First-principles data

According to DFT-PBEsol, Sc<sub>3</sub>TaNb<sub>2</sub>C<sub>6</sub> (C2/m) has a lowest q = 0 optical phonon frequency ν<sub>opt</sub> (minus sign if imaginary) of 164.3 cm-1.
According to PET-OMAD-S (machine-learned potential), Nb3W2Mo3 (P-1) has a lowest q = 0 optical phonon frequency ν<sub>opt</sub> (minus sign if imaginary) of 93.23 cm-1.
At the PET-OMat-S (machine-learned potential) level, BaAuSn (Imm2) shows a lowest q = 0 optical phonon frequency ν<sub>opt</sub> (minus sign if imaginary) of 40.98 cm-1.
At the DFT-PBEsol level, SrRhGa (P4/nmm) shows a lowest q = 0 optical phonon frequency ν<sub>opt</sub> (minus sign if imaginary) of 93.17 cm-1.
At the DFT-PBEsol level, Ag<sub>3</sub>Cu (P-6m2) shows a lowest q = 0 optical phonon frequency ν<sub>opt</sub> (minus sign if imaginary) of 53.18 cm-1.
According to PET-OMat-S (machine-learned potential), Co<sub>4</sub>Al<sub>5</sub>Si (C2/m) has a lowest q = 0 optical phonon frequency ν<sub>opt</sub> (minus sign if imaginary) of 114.9 cm-1.
At the MACE-MPA-0 (machine-learned potential) level, La<sub>2</sub>SnSe<sub>5</sub> (Pbam) shows a lowest q = 0 optical phonon frequency ν<sub>opt</sub> (minus sign if imaginary) of 40.59 cm-1.
At the DFT-PBEsol level, SrLa<sub>2</sub>Sn<sub>2</sub> (P4/mbm) shows a lowest q = 0 optical phonon frequency ν<sub>opt</sub> (minus sign if imaginary) of 15.93 cm-1.
According to DFT (LDA), CaAg<sub>2</sub>S<sub>2</sub> (P-3m1) has a lowest q = 0 optical phonon frequency ν<sub>opt</sub> (minus sign if imaginary) of 83.24 cm-1.
According to DFT-PBEsol, Co2Pt2Cu3 (C2/m) has a lowest q = 0 optical phonon frequency ν<sub>opt</sub> (minus sign if imaginary) of 96.52 cm-1.
According to MACE-MPA-0 (machine-learned potential), Cs<sub>2</sub>Tl<sub>3</sub>Cl<sub>5</sub> (C2/m) has a lowest q = 0 optical phonon frequency ν<sub>opt</sub> (minus sign if imaginary) of 12.63 cm-1.
At the DFT-r2SCAN level, BaAgSbSe3 (P21/m) shows a lowest q = 0 optical phonon frequency ν<sub>opt</sub> (minus sign if imaginary) of -26.89 cm-1.